DFT results

When the (001) surface of rock-salt PbS [Fm-3m] (14.6 Å film) is calculated with DFT-LDA, the surface formation energy is 0.3 J m⁻².